Calculated properties

compound  symmetry  case  theory  remark  result
balanced reaction Mo(CH2CHCH2)4(g) + 12 H2O2(g) ⟶ Mo(s) + 22 H2(g) + 12 CO2(g)  -  -  RPBE//rev-vdW-DF2  this method missed its lab check, putting depositions too far uphill  ΔE_rxn (electronic) -33.18 eV; free energy change of the reaction at 200 °C, 1 bar of each gas -49.33 eV; free energy change of the reaction at 300 °C, 1 bar of each gas -51.83 eV; free energy change of the reaction at 400 °C, 1 bar of each gas -54.36 eV
gaseous tris(dimethylamino)(methyl)silane (SiMe(NMe2)3)  -  C atom (bonded to 3 H and N; one of 6 alike), single molecule in vacuum  r²SCAN+rVV10  -  shortest C–H bond length 1.09 Å; longest C–H bond length 1.10 Å; carbon–nitrogen bond length 1.45 Å
dissociation of adsorbed Al(CH3)3F into adsorbed Al(CH3)3 and F on Rh(111)  -  -  rev-vdW-DF2  this method missed its lab check; a bond is so stretched that an adsorbate may be little more than its pieces; a pose with a barely broken bond is lower; only an estimate, as no saddle converged  activation barrier relative to the adsorbed reactant 0.25 eV
polar orthorhombic (Pca21) HfO2 with Mg on 3.12% of the cation sites and compensating vacancies on 1.56% of the O sites  -  (001) film, -1% biaxial strain, Hf31MgO63 SQS cell, homogeneous polarization switching with polar and spacer layers interchanged  r²SCAN+rVV10  -  mean anion–cation relative displacement 0.564 Å; effective charge per anion over the polarisation reversal path -1.99 e
SiCl4 on AlN(0001) covered by F at three-quarters of a monolayer, counted per top Al atom  -  non-dissociative adsorption, θ = 1.00 nm⁻²  r²SCAN+rVV10  the slab has an unscreened polarization field; at best metastable, as a reacted form is lower in r2SCAN+rVV10; a bond of the surface opens  shortest bond from adsorbate Cl to surface Al 2.33 Å; shortest bond from adsorbate Si to surface F 1.67 Å; largest change in d(Si–Cl) from the free to the adsorbed molecule 0.315 Å
Si3Ge:Bi (P-4m2, [Bi] = 2.5×10²⁰ cm⁻³, 2.08% of Ge sites)  -  chemically ordered alloy, periodic neutral impurities, r2SCAN lattice of the undoped host, spin-orbit coupling neglected  TASK on r²SCAN geometries  the same calculation in HSE06 missed its lab check; the sampled k-points may miss some valleys  E_F − E_V 0.953 eV; optical m* for n-type carriers 0.439 mₑ; bare plasma energy 0.888 eV
clean GaAs(001)-β2(2×4)  -  reaction AsH3(g) → AsH2* + H* (dissociative adsorption) at the two atoms of one dimer (bare As and bare As), the dimer is a top one, 2.55 nm² cell  transition-state theory on HSE06-D3(BJ)//r²SCAN+rVV10  r2SCAN+rVV10 missed its lab check on barriers; a higher saddle may lie on the way  common logarithm of the barrier-crossing frequency per free site, in s⁻¹, from the gas at 1 Torr and 400 °C -8.7; common logarithm of the barrier-crossing frequency per free site, in s⁻¹, from the gas at 1 Torr and 550 °C -6.4; common logarithm of the barrier-crossing frequency per free site, in s⁻¹, from the gas at 1 Torr and 700 °C -4.8
gaseous CF3CF2CH3⁺  -  doublet, cation of: 1,1,1,2,2-pentafluoropropane  ωB97X-D3(BJ)  -  C-H bond length (min.) 1.089 Å; greatest internuclear distance among the carbon–hydrogen bonds 1.100 Å; minimum bond length d_min(C–C) 1.481 Å; longest C–C bond 2.116 Å; R_C–F 1.287 Å
CH3C* dissociation into CH3* and C* on W(110)  -  -  rev-vdW-DF2  this method missed its lab check  activation barrier relative to the adsorbed reactant 1.72 eV
CrB-type CaSi  Cmcm  (011) top surface, current in that plane and perpendicular to [100], single crystal with fully diffuse surfaces  r²SCAN + a Boltzmann size-effect model  not checked against measurements; its bulk resistivity comes from a calculation that missed its lab check  ρ_film (5 nm, 295 K) 124 μΩ-cm; ρ_film (10 nm, 295 K) 93.7 μΩ-cm; ρ_film (20 nm, 295 K) 76.8 μΩ-cm
InAs (space group F-43m) doped with 6.6×10²⁰ cm⁻³ Mg occupying 3.7% of the In sublattice  -  non-SOC calculation, ordered array of charge-neutral dopants, undoped r2SCAN+rVV10 cell parameters  HSE06 on r²SCAN geometries  this method missed its lab check  calculated shift in bandgap energy from the undoped to the doped crystal (host-like band edges) 0.049 eV
gas-phase reaction TiCp(NMe2)3 + HF → TiCpF(NMe2)2 + HNMe2  -  -  transition-state theory on PBE0-D3(BJ)  not checked against measurements; the reactants first form a complex; the barrier from the reactants' complex may be much higher  lg(k′/s⁻¹) at 200 °C and 100 Pa coreactant partial pressure, pseudo-first-order 4.8; lg(k′/s⁻¹) at 300 °C and 100 Pa coreactant partial pressure, pseudo-first-order 4.2; lg(k′/s⁻¹) at 400 °C and 100 Pa coreactant partial pressure, pseudo-first-order 3.8
dissociative electron capture by Ta(OH) to form Ta + OH⁻ in the gas phase  -  -  PBE0-D3(BJ)//ωB97X-D3(BJ)  not checked against measurements; includes a large, rough spin-orbit shift; an atom's spin-orbit lowering may be too small  minimum energy thermochemically required for the reaction at 0 K 3.13 eV
δ′-NbN  P63/mmc  -  rev-vdW-DF2  not checked against measurements  free energy of formation at 200 °C from solid niobium and N2 gas at 1 bar, with harmonic phonons -1.042 eV/atom; free energy of formation at 300 °C from solid niobium and N2 gas at 1 bar, with harmonic phonons -0.991 eV/atom; free energy of formation at 400 °C from solid niobium and N2 gas at 1 bar, with harmonic phonons -0.940 eV/atom
bare Ru(0001) versus 4H-SiC(0001), with one H on each top Si atom  -  initial uptake of bis(ethylcyclopentadienyl)ruthenium after the inhibitor aniline (100 Pa; a layer with a one-molecule gap in each cell wherever it stays), precursor partial pressure 10 Pa  transition-state theory on optB88-vdW//r²SCAN+rVV10 (no better than guessing on published processes)  r2SCAN+rVV10 missed its lab check on sticking probabilities; first steps on ideal surfaces, not a film's selectivity; this approach missed its lab check on selectivity; uptake on H-terminated SiC is rough; uptake on Ru(0001) may be too high  log10 of the uptake rate on Ru(0001) over that on H-terminated SiC (150 °C) 33.5; log10 of the uptake rate on Ru(0001) over that on H-terminated SiC (250 °C) 27.9; log10 of the uptake rate on Ru(0001) over that on H-terminated SiC (350 °C) 24.1
gaseous C6H17O3Si3 (SMILES [CH2][Si]1(C)O[Si](C)(C)O[Si](C)(C)O1)  -  -  ωB97M-V//ωB97X-D3(BJ)  not checked against measurements  adiabatic electron affinity 1.38 eV
reaction Ru(CH3C(O)CC(CH3)O)(acac)2* → Ru(acac)2* + CH3C(O)CC(CH3)O* on Al-terminated RuAl(100)  -  acac: acetylacetonate  rev-vdW-DF2  this method puts whole depositions too far uphill; close to its periodic image, so may depend on the cell's size  energy of reaction with all species adsorbed separately -1.82 eV
aqueous-phase Si-N cleavage by HF + H3PO4 in SiF3-NHSiH3 (SiN cluster model)  -  3 additional explicit water molecules, 1 M preassociated etchant, associative pathway  ωB97M-V/SMD//B3LYP-D4  this method missed its lab check  electronic energy of the pre-reaction complex with respect to the separated reactants -22.7 kJ mol⁻¹; electronic energy change from the isolated reactants to the first TS (silicon–fluorine bond formation and hydrogen transfer) -14.3 kJ mol⁻¹; E_el(INT1, adduct) − E_el(separated reactants) -65.5 kJ mol⁻¹; ΔE(TS2, H transfer) relative to separated reactants -52.4 kJ mol⁻¹; electronic energy ΔE of intermediate 2 (adduct) referenced to the free reactants -85.9 kJ mol⁻¹; ΔE‡_elec (separated reactants → TS3, Si–O bond formation) -80.0 kJ mol⁻¹
free pair of neutral aluminum and ruthenium atoms  -  lowest electronic state found, relative to the separated-atom limit  scalar-relativistic MP2  not checked against measurements  pair interaction energy at an interatomic distance of 1.2 Å 36.04 eV; pair interaction energy at an interatomic distance of 1.3 Å 21.99 eV; pair interaction energy at an interatomic distance of 1.4 Å 12.67 eV; pair interaction energy at an interatomic distance of 1.5 Å 6.575 eV; pair interaction energy at an interatomic distance of 1.6 Å 2.686 eV; pair interaction energy at an interatomic distance of 1.8 Å -1.403 eV
monoclinic ZrO2  P21/c  Ca on Zr's site, net spin 1 μB at charge -1 and 0 μB at charge -2  r²SCAN  one charge is never the lowest (negative U); such values missed their lab check  effective phonon frequency ħΩ for charge state -1 in the -1/-2 configuration coordinate diagram 24 meV; structural relaxation energy of the q = -2 state from the atomic positions of the q = -1 state 0.92 eV; Huang–Rhys factor in charge state -2, starting from the geometry of charge state -1 19; effective phonon frequency ħΩ for charge state -2 in the -1/-2 configuration coordinate diagram 40 meV; full width at half maximum of the emission band at 0 K for electron capture at charge -1 0.58 eV
threefold-coordinated Ga with a dangling bond, bonded to two As and one O, near the interface of Al2O3 on the Ga-terminated GaAs(001) surface  -  0.8 Å into the GaAs from interface 1, the upper cation-terminated (001) face of GaAs against Al2O3, total charge 0, reaction: Ga-H + H′2 → Ga-H′ + HH′  HISS  one path at one site in one model; a doubtful saddle; no saddle lies above both ends; not checked against measurements  transition state (TS) energy with the non-interacting neutral passivated defect and H2 gas molecule as the reference 1.67 eV
free pair of neutral silicon and xenon atoms  -  lowest-energy electronic solution found, head-on encounter, energy as E_CM  scalar-relativistic r²SCAN  not checked against measurements  r_min(E = 1 eV) 2.271 Å; r_min(E = 3 eV) 2.039 Å; r_min(E = 10 eV) 1.743 Å; r_min(E = 30 eV) 1.452 Å; r_min(E = 100 eV) 1.107 Å; r_min(E = 300 eV) 0.816 Å
reaction Ru(CH3C(CH)CHC(CH2)CH3)(dmpd)* → Ru(dmpd)* + CH3C(CH)CHC(CH2)CH3* on Ru(0001)  -  dmpd: 2,4-dimethylpentadienyl  r²SCAN+rVV10//rev-vdW-DF2  the same calculation in rev-vdW-DF2 missed its lab check  activation barrier relative to the adsorbed reactant 0.46 eV
amorphous SiO2 slab terminated with OH at an areal density of 4.1 nm⁻²  -  etch step (*O)SiF3 + H2S(g) → *OH + SiF3(SH)(g) (H2S breaking the last Si-O back bond; once the site has reacted with 2 HF), Si site with initial Si-F bond lengths of 1.56, 1.57 and 1.57 Å and Si-O of 1.60 Å, cleavage of the 1.60 Å bond, 1.45 nm² surface cell  transition-state theory on rev-vdW-DF2//r²SCAN+rVV10  r2SCAN+rVV10 missed its lab check on barriers; one patch of a glass that a learned potential made; one site of one small amorphous model; the surface is metastable, as it has a lower form  log10 of the elementary-step rate per free surface site in s⁻¹ from the gas at p = 1 Torr and T = 25 °C -15.2; log10 of the elementary-step rate per free surface site in s⁻¹ from the gas at p = 1 Torr and T = 250 °C -7.9; log10 of the elementary-step rate per free surface site in s⁻¹ from the gas at p = 1 Torr and T = 600 °C -3.8; log10 of the forward rate constant (s⁻¹) at 25 °C, starting from the adsorbed reactant -11.6; log10 of the forward rate constant (s⁻¹) at 250 °C, starting from the adsorbed reactant -1.8; log10 of the forward rate constant (s⁻¹) at 600 °C, starting from the adsorbed reactant 3.4
a-InGaO (In:Ga = 3:1)  -  O atom (bonded to 3 In and 1 Ga; 3.33 Å from the defect) at an O vacancy holding one H (charge +1; as H on metal; the missing O was bonded to 3 In and 1 Ga; nearest metals In at 2.0 Å, In at 2.2 Å, In at 2.3 Å, Ga at 2.9 Å and In at 3.7 Å)  r²SCAN  such values missed their lab check; a learned potential made the glass; the sign means little, as η is near 1  ¹⁷O QCC (C_Q) 1.69 MHz; asymmetry parameter η of the electric field gradient tensor 0.94
splitting of chemisorbed CHNH into adsorbed HCN and a hydrogen adatom on Al-terminated θ-CuAl2(001)  -  -  optB88-vdW//rev-vdW-DF2  not checked against measurements; the surface itself rearranges  energy of reaction with all species adsorbed separately 0.40 eV
AlMe2(OiPr) adsorbed on bare rutile TiO2(110)  -  non-dissociative adsorption, θ = 0.87 nm⁻²  r²SCAN+rVV10  at best metastable, as a reacted form is lower in r2SCAN+rVV10  total Bader charge summed over the adsorbate atoms, net of nuclear charge 0.25 e; vacuum level shift upon adsorption -0.32 eV
gas-phase reaction TeH(NMe2) → Te + HNMe2  -  -  ωB97M(2)//PBE0-D3(BJ)  not checked against measurements; the products need a change of spin  ΔH‡ (298 K), one step 136.0 kJ mol⁻¹
gas-phase ion-pair formation e⁻ + GaHEt → GaH⁻ + C2H5⁺ + e⁻  -  -  ωB97M-V//ωB97X-D3(BJ)  not checked against measurements  minimum energy thermochemically required for the reaction at 0 K 9.16 eV
the gas-phase dissociative ionization e⁻ + Al(C5Me5) → Al⁺ + C5Me5 + 2 e⁻  -  -  ωB97M-V//ωB97X-D3(BJ)  not checked against measurements  minimum energy thermochemically required for the reaction at 0 K 9.55 eV
gaseous Rh(CO)(PF3)  -  name: carbonyl(trifluorophosphine)rhodium  ωB97M-V//ωB97X-D3(BJ)  spin-contaminated  contribution of rhodium 4d atomic orbitals to the molecular orbital that loses an electron on vertical ionization 54 %; contribution of phosphorus 3s atomic orbitals to the molecular orbital that loses an electron on vertical ionization 11 %; contribution of phosphorus 3p atomic orbitals to the molecular orbital that loses an electron on vertical ionization 9 %; contribution of carbon 2s atomic orbitals to the molecular orbital that loses an electron on vertical ionization 7 %; contribution of carbon 2p atomic orbitals to the molecular orbital that loses an electron on vertical ionization 6 %; contribution of fluorine 2p atomic orbitals to the molecular orbital that loses an electron on vertical ionization 5 %
IrSi  Pnma  interstitial Si  GGA-PBEsol  the same calculation in r2SCAN missed its lab check on diffusion in compounds; the perfect crystal would probably distort at 0 K; a lower path may exist; the crystal distorts easily, so it may depend on the cell  migration barrier along the a axis 1.33 eV